Computed values

H-covered GaN(000-1), neutral Y atom on Ga's site, H on three top atoms in four, 1.05 nm² cell | HSE06-D3(BJ)//r²SCAN+rVV10 (remark: r2SCAN+rVV10 missed its lab check; includes a rearrangement of the surface) | E_seg(6→4), negative = favourable -0.24 eV
gas-phase reaction [AlMe2(SMe)]2 → 2 AlMe2(SMe) | a collision-limit estimate on ωB97M-V//PBE0-D3(BJ) (remark: not checked against measurements) | log10(k∞,max/s⁻¹) at 200 °C 1.5 | log10(k∞,max/s⁻¹) at 300 °C 4.8 | log10(k∞,max/s⁻¹) at 400 °C 7.0
elementary step Ni(CO)4* → Ni(CO)3* + CO* over the Si termination of NiSi2(111) in the presence of preadsorbed iodine (5.2 atoms/nm²), 1.15 nm² cell | RPBE//rev-vdW-DF2 (remark: only an estimate, as no saddle converged; the reactant is unbound in this method, so this means little) | activation energy from the adsorbed reactant 2.29 eV
the reaction IrCl3* + Si* → IrCl2* + SiCl* on Si-terminated IrSi(011) (axes b < a < c) precovered with 7.6 Si per nm², 1.57 nm² cell | r²SCAN+rVV10//rev-vdW-DF2 (remark: the same calculation in rev-vdW-DF2 missed its lab check on clean surfaces' barriers; an adsorbed state may be short-lived; it may split as it lands; the surface itself rearranges) | transition-state energy relative to the separately adsorbed reactants 1.01 eV
Pbcn-phase Hf0.5Zr0.5O2 with Sc and V substituting 9.38% and 9.38% of the cations, respectively, stress-free, one quasi-random Hf13Zr13Sc3V3O64 cell | r²SCAN+rVV10 | cell volume normalised by the number of cation sites 35.76 Å^3
a-InZnO (In:Zn = 5:1), In atom (bonded to 5 O and 1 H; to 6 O without the defect; 1.94 Å from the defect) at interstitial H (charge -1; as H on metal; nearest metals In at 1.9 Å, In at 1.9 Å, In at 3.2 Å, In at 3.2 Å and In at 3.5 Å) | r2SCAN (remark: such values missed their lab check, which had only other elements; a learned potential made the glass; usually not the lowest form at this charge; includes a lasting rearrangement of the glass; the sign means little, as η is near 1) | QCC C_Q for In-115 244 MHz | asymmetry parameter of the nuclear quadrupole interaction 0.91
a-GaZnO (Ga:Zn = 5:1), O atom (bonded to 2 Ga and 1 Zn at 1.81 to 2.01 Å), defect-free, quenched sample 5 | LAK on r²SCAN geometries (remark: such values missed their lab check; a learned potential made the glass) | nuclear quadrupole coupling constant C_Q of ¹⁷O 4.84 MHz
B_Ta in a-Cu50Ta50, mean over sites | r2SCAN (remark: not checked against measurements; a learned potential made the glass; only 2 sites gave a value) | formation energy of the substitutional atom, bulk B and Ta references 0.61 eV